Simulation summary

RbKSn2O3 (R-3m)
functional: an optimally tuned hybrid (PBE-based)
tuned share of exact exchange at short range: 39.4 %
spread of the Wannier function that it's tuned on: 4.13 Å²

Ga2Ge2O7 (P2_1/c)
functional: an optimally tuned hybrid (PBE-based)
tuned share of exact exchange at short range: 30.1 %
spread of the Wannier function that it's tuned on: 0.91 Å²

Y3GaO6 (Cmc2_1)
functional: an optimally tuned hybrid (PBE-based)
tuned share of exact exchange at short range: 27.0 %
spread of the Wannier function that it's tuned on: 1.33 Å²

chalcopyrite silver aluminum ditelluride
functional: an optimally tuned hybrid (PBE-based)
tuned share of exact exchange at short range: 34.8 %
spread of the Wannier function that it's tuned on: 3.07 Å²

zinc-blende GeSi (F-43m)
functional: an optimally tuned hybrid (PBE-based)
tuned share of exact exchange at short range: 22.3 %
spread of the Wannier function that it's tuned on: 4.33 Å²

Cu2MgSiTe4 (I-42m)
functional: an optimally tuned hybrid (PBE-based)
tuned share of exact exchange at short range: 34.2 %
spread of the Wannier function that it's tuned on: 3.02 Å²

defect chalcopyrite ZnGa2Te4 (I-4)
functional: an optimally tuned hybrid (PBE-based)
tuned share of exact exchange at short range: 30.3 %
spread of the Wannier function that it's tuned on: 3.20 Å²

alpha-trigermanium tetranitride
functional: an optimally tuned hybrid (PBE-based)
tuned share of exact exchange at short range: 22.8 %
spread of the Wannier function that it's tuned on: 1.30 Å²

K3Ag3As2 (R-3m)
functional: an optimally tuned hybrid (PBE-based)
tuned share of exact exchange at short range: 25.0 %
spread of the Wannier function that it's tuned on: 3.86 Å²

LiGaO2 (Pna21)
functional: an optimally tuned hybrid (PBE-based)
tuned share of exact exchange at short range: 30.3 %
spread of the Wannier function that it's tuned on: 0.95 Å²

scandium(III) tellurite (P2_1/c)
functional: an optimally tuned hybrid (PBE-based)
tuned share of exact exchange at short range: 26.8 %
spread of the Wannier function that it's tuned on: 1.00 Å²

Ag2MgGeO4 (I-4)
functional: an optimally tuned hybrid (PBE-based)
tuned share of exact exchange at short range: 41.3 %
spread of the Wannier function that it's tuned on: 0.75 Å²

stannite-type CuZn2GaS4
functional: an optimally tuned hybrid (PBE-based)
tuned share of exact exchange at short range: 29.4 %
spread of the Wannier function that it's tuned on: 2.10 Å²

AZTS (I-42m)
functional: an optimally tuned hybrid (PBE-based)
tuned share of exact exchange at short range: 26.7 %
spread of the Wannier function that it's tuned on: 2.10 Å²

RbMgAlF6 (Imma)
functional: an optimally tuned hybrid (PBE-based)
tuned share of exact exchange at short range: 48.1 %
spread of the Wannier function that it's tuned on: 0.69 Å²

FeSi-type RuSi (P213)
functional: an optimally tuned hybrid (PBE-based)
tuned share of exact exchange at short range: 4.8 %
spread of the Wannier function that it's tuned on: 3.82 Å²